First-principles data

Formula & Method & Remark & Adsorption energy relative to the free atom (negative = bound) [eV] \\
\hline
single adatom of Cu on W(110) with one quarter of its top-layer sites taken by Ag & DFT (PBEsol) & the same calculation in r2SCAN+rVV10 missed its lab check on metal adatoms; the added element's arrangement is assumed & -3.960 \\
one Cu ad-atom on Cu(111) covered by 1.0 ML of pseudomorphic Zn & r²SCAN+rVV10 & this method missed its lab check on metal adatoms; the added element's arrangement is assumed & -2.730 \\